First-principles data

Crystal; Case; Method; Shortest nonbonded distance from adsorbate S to surface Co [Å]; Largest change in C-H bond length on adsorption [Å]; Largest change in S-C bond length on adsorption [Å]; Largest change in S-H bond length on adsorption [Å]
MeSH adsorbed on Co(0001), with a full layer of H in fcc hollows; coverage 1.19 per nm², intact; r2SCAN+rVV10; 3.56; 0.003; -0.002; 0.001